Simulation summary

At the rev-vdW-DF2 level, the band of the rock of CH3 bonded to C (mixed with the rock of CH3 bonded to N; C-C stretch of CH3 bonded to C; the highest in wavenumber of 3 such; 5 modes per cell) at the reacting site after the step Hf(NEtMe)4 → Hf(NEtMe)3* + NEtMe* on pristine Ge(100) in the p(2×2) asymmetric-dimer structure (slab model with a cell area of 1.3 nm²) (remark: the product may have lower forms) shows an intensity-weighted average harmonic wavenumber of 1037 cm⁻¹.

At the rev-vdW-DF2 level, the band of the Mo-Cl stretch of Cl bonded to Cu and Mo (one mode per cell) at the reacting site after the step MoO2Cl2 → MoO2Cl* + Cl* on clean Cu(110) surface (slab model with a cell area of 1.1 nm²) (remark: such values missed their lab check in r2SCAN+rVV10; the product may have lower forms) shows a ν̃_harm of 330 cm⁻¹.

According to r2SCAN+rVV10, a gain peak (mostly the antisymmetric deformation of CH3 bonded to Al) in the infrared difference spectrum (after less before, reacting groups only, field normal to the surface, 20 cm-1 line width) of the step AlMe3 → AlMe2* + Me* on bare Mo(110) (1.1 nm² cell) (remark: such values missed their lab check in r2SCAN+rVV10; the product may have lower forms) has a ν̃_harm of 1425 cm⁻¹.

At the DFT-PBEsol level, the band of the bend of GeH bonded to Ge and two Si (the higher in wavenumber of 2 such; one mode per cell) at the reacting site after the step O-H* + MoO2Cl2 → O-MoO2Cl* + HCl on Si0.5Ge0.5(100) with OH on the Si atom and H on the Ge atom of every dimer, alternating sides along the row (slab model with a cell area of 1.2 nm²) (remark: one random arrangement of the alloy; the product may have lower forms) shows a ν̃_harm of 553 cm⁻¹.

According to DFT-PBEsol, the band of the bend of OH bonded to three Al (the lower in wavenumber of 2 such; one mode per cell) at the reacting site after the step O-SiMe3* + AlMe3 → O-AlMe2* + SiMe4 (earlier: SiMe3(NMe2) binds at O-H and loses NMe2 as HNMe2) on hydroxyl-covered (0001) face of alpha-Al2O3 with 15.3 bridged OH groups/nm² (slab model with a cell area of 1.4 nm²) (remark: such values missed their lab check in r2SCAN+rVV10; the product may have lower forms; less sure, as it couples to atoms that were held) has a ν̃_harm of 811 cm⁻¹.

According to HSE06 at r2SCAN's lattice, Al on La's site next to a vacancy of O in hexagonal La2O3 (P-3m1) (charge -1, at a 4-fold site of O, C1 but nearly Cs symmetry, local vibrational mode: the 2nd highest of 2, mainly a stretch of O-Al) (remark: its lab check passed, but had no case like this; may lie within the host's longitudinal optical band) has a ν_harm of 574 cm⁻¹.

According to HSE06 at r2SCAN's lattice, the O–O complex (O_{i}–O_{i}) in o-HfO2 (#29) (charge +2, at a 3-fold site of O, C1 symmetry, local vibrational mode: the 2nd highest of 3, mainly a stretch of O-O) (remark: its lab check passed, but had no case like this) has a ν_harm of 1010 cm⁻¹.

At the DFT-PBEsol level, the band of the O-H stretch of OH bonded to Si (2 modes per cell) at the reacting site after the step O-SiMe3* + WF6 → O-WF5* + SiMe3F (earlier: SiMe3(NMe2) binds at O-H and loses NMe2 as HNMe2) on α-cristobalite SiO2(101) surface with 4.9 single silanol groups per nm² (slab model with a cell area of 1.6 nm²) (remark: such values missed their lab check in r2SCAN+rVV10; the product may have lower forms) shows an intensity-weighted average harmonic wavenumber of 3706 cm⁻¹.